[HSE06] wurtzite GaN [P63mc], Sn on Ga's site next to a vacancy of Ga, charge -1, spin 1/2, about C1 symmetry, nucleus: Ga with 4 N at 1.92 to 1.96 Å, 1.92 Å from the atom with the most spin, the higher in isotropic coupling's size of 2 such (remark: the isotropic part lacks core polarization): isotropic hf interaction constant a of ⁶⁹Ga = -105 MHz, axial hyperfine coupling constant b of ⁶⁹Ga (with A∥ = a + 2b) = 1.22 MHz
[DD-PBE0 on HSE06 geometries] β-Ga2O3 [C2/m], Si on Ga's site next to interstitial O, charge 0, spin 1/2, on the Ga site with 4 O at a mean 1.84 Å, about C1 symmetry, nucleus: Ga with 6 O at 1.92 to 2.09 Å, 3.38 Å from the atom with the most spin (remark: this charge is never the stable one; the isotropic part lacks core polarization): isotropic hf interaction constant a of ⁶⁹Ga = -23.2 MHz, axial hyperfine coupling constant b of ⁶⁹Ga (with A∥ = a + 2b) = 0.89 MHz
[HSE06] InGaZnO4 [P2/m, no. 10], Se_O defect, Ga and Zn ordered in rows, charge +1, spin 1/2, on the O site with 2 Ga and 2 Zn at a mean 2.03 Å, about Cs symmetry, nucleus: Ga with 3 O at 1.81 to 1.88 Å and 1 Se at 2.33 Å, 2.33 Å from the atom with the most spin, mean of 2 alike (remark: this charge is never the stable one; the isotropic part lacks core polarization): isotropic hf interaction constant a of ⁶⁹Ga = -40.8 MHz, axial hyperfine coupling constant b of ⁶⁹Ga (with A∥ = a + 2b) = -1.21 MHz